Task: estimate the r2SCAN result for GaV$_{3}$N (No. 63) (remark: the magnetic order is undecided).
Answer: max. atomic moment 0.51 μB, J$_{s}$ 0.00 T, absolute DOS spin polarization at E$_{F}$ 0.00 % and E(lowest non-FM order) − E(FM) -4 meV per magnetic atom

Task: estimate the PBEsol result for Hg5Pb (Pmmn).
Answer: formation energy 0.00 eV/atom